Task: estimate the r2SCAN+rVV10 result for AgCuCdSiTe$_4$ (I-4, No. 82).
Answer: mean Bader basin volume (Ag) 24.6 Å³, mean Bader basin volume (Cu) 16.9 Å³, mean Bader basin volume (Cd) 24.4 Å³, mean Bader basin volume (Si) 17.1 Å³ and mean Bader basin volume (Te) 37.6 Å³

Task: estimate the r2SCAN result for Zr$_3$Al$_2$O (P4$_1$32, No. 213).
Answer: mean Bader basin volume (Zr) 16.5 Å³, mean Bader basin volume (Al) 19.9 Å³ and mean Bader basin volume (O) 10.7 Å³

Task: estimate the r2SCAN result for V$_3$WMn$_2$ (P4/mmm, No. 123).
Answer: mean Bader basin volume (V) 11.2 Å³, mean Bader basin volume (W) 19.0 Å³ and mean Bader basin volume (Mn) 14.9 Å³

Task: estimate the r2SCAN result for ZrCrAs (P-62m, No. 189).
Answer: mean Bader basin volume (Zr) 15.0 Å³, mean Bader basin volume (Cr) 13.5 Å³ and mean Bader basin volume (As) 21.8 Å³

Q: What does r2SCAN give for RbTlV$_2$O$_6$ (C2/c, No. 15)?
A: The mean Bader basin volume (Rb) is 24.9 Å³, the mean Bader basin volume (Tl) is 30.4 Å³, the mean Bader basin volume (V) is 7.9 Å³ and the mean Bader basin volume (O) is 18.6 Å³.

Task: estimate the r2SCAN result for Sr3Ag4In7 (C2/m).
Answer: mean Bader basin volume (Sr) 20.3 Å³, mean Bader basin volume (Ag) 26.2 Å³ and mean Bader basin volume (In) 27.2 Å³

Task: estimate the r2SCAN result for MoAs2 (C2/m).
Answer: mean Bader basin volume (Mo) 14.2 Å³ and mean Bader basin volume (As) 18.4 Å³

Task: estimate the r2SCAN result for CaTa$_4$O$_8$ (Cm, No. 8).
Answer: mean Bader basin volume (Ca) 11.4 Å³, mean Bader basin volume (Ta) 12.1 Å³ and mean Bader basin volume (O) 12.3 Å³

Q: What does r2SCAN give for Zr$_2$Au$_3$Al (Fmmm, No. 69)?
A: The mean Bader basin volume (Zr) is 14.6 Å³, the mean Bader basin volume (Au) is 23.7 Å³ and the mean Bader basin volume (Al) is 9.3 Å³.

Task: estimate the r2SCAN+rVV10 result for Ga3ThBr7 (Cm).
Answer: mean Bader basin volume (Ga) 27.3 Å³, mean Bader basin volume (Th) 21.4 Å³ and mean Bader basin volume (Br) 36.7 Å³

Q: What does r2SCAN give for HgCdO$_2$ (C2/m, No. 12)?
A: The mean Bader basin volume (Hg) is 23.4 Å³, the mean Bader basin volume (Cd) is 14.4 Å³ and the mean Bader basin volume (O) is 13.5 Å³.

Q: What does r2SCAN+rVV10 give for Rb$_2$Na$_2$SeS (P4mm, No. 99)?
A: The mean Bader basin volume (Rb) is 30.3 Å³, the mean Bader basin volume (Na) is 9.8 Å³, the mean Bader basin volume (Se) is 48.0 Å³ and the mean Bader basin volume (S) is 44.1 Å³.

Task: estimate the r2SCAN+U result for Ba$_2$GdNpO$_6$ (Fm-3m, No. 225).
Answer: mean Bader basin volume (Ba) 25.0 Å³, mean Bader basin volume (Gd) 13.8 Å³, mean Bader basin volume (Np) 14.5 Å³ and mean Bader basin volume (O) 15.2 Å³

Task: estimate the r2SCAN+rVV10 result for VTe$_2$ (P6$_3$/mmc, No. 194).
Answer: mean Bader basin volume (V) 11.6 Å³ and mean Bader basin volume (Te) 32.7 Å³

Task: estimate the r2SCAN+rVV10 result for Cu$_2$Te$_2$Se$_5$ (C2/m, No. 12).
Answer: mean Bader basin volume (Cu) 14.7 Å³, mean Bader basin volume (Te) 27.2 Å³ and mean Bader basin volume (Se) 28.7 Å³

Task: estimate the r2SCAN result for La$_2$Rh$_4$GaSn$_3$ (P-4m2, No. 115).
Answer: mean Bader basin volume (La) 22.3 Å³, mean Bader basin volume (Rh) 22.2 Å³, mean Bader basin volume (Ga) 16.4 Å³ and mean Bader basin volume (Sn) 20.6 Å³

Q: What does r2SCAN+rVV10 give for C$_{10}$H$_{10}$MnN$_4$O$_{10}$ (P2$_1$/c, No. 14)?
A: The mean Bader basin volume (Mn) is 10.5 Å³, the mean Bader basin volume (C) is 7.1 Å³, the mean Bader basin volume (O) is 16.6 Å³, the mean Bader basin volume (N) is 13.4 Å³ and the mean Bader basin volume (H) is 2.5 Å³.

Q: What does r2SCAN give for Na$_2$Ca$_3$PaS$_6$ (C2/m, No. 12)?
A: The mean Bader basin volume (Na) is 9.1 Å³, the mean Bader basin volume (Ca) is 13.4 Å³, the mean Bader basin volume (Pa) is 20.4 Å³ and the mean Bader basin volume (S) is 33.1 Å³.

Q: What does r2SCAN give for YIrSn (P-62m, No. 189)?
A: The mean Bader basin volume (Y) is 14.8 Å³, the mean Bader basin volume (Ir) is 26.8 Å³ and the mean Bader basin volume (Sn) is 21.6 Å³.

Q: What does r2SCAN+rVV10 give for Ag$_5$I$_4$Cl (R3m, No. 160)?
A: The mean Bader basin volume (Ag) is 25.1 Å³, the mean Bader basin volume (I) is 42.9 Å³ and the mean Bader basin volume (Cl) is 29.8 Å³.

Q: What does r2SCAN+rVV10 give for Bi$_5$Nb$_3$O$_{15}$ (Pnc2, No. 30)?
A: The mean Bader basin volume (Bi) is 18.9 Å³, the mean Bader basin volume (Nb) is 9.3 Å³ and the mean Bader basin volume (O) is 13.4 Å³.

Q: What does r2SCAN give for Ni2RhZn2 (C2/m)?
A: The mean Bader basin volume (Ni) is 11.5 Å³, the mean Bader basin volume (Rh) is 15.8 Å³ and the mean Bader basin volume (Zn) is 11.0 Å³.

Task: estimate the r2SCAN+rVV10 result for Ba$_2$HI$_2$Cl (P-4m2, No. 115).
Answer: mean Bader basin volume (Ba) 27.5 Å³, mean Bader basin volume (H) 16.8 Å³, mean Bader basin volume (I) 48.3 Å³ and mean Bader basin volume (Cl) 27.7 Å³

Task: estimate the r2SCAN result for Ba$_8$Sr$_2$Ca (C2/m, No. 12).
Answer: mean Bader basin volume (Ba) 58.8 Å³, mean Bader basin volume (Sr) 66.7 Å³ and mean Bader basin volume (Ca) 77.6 Å³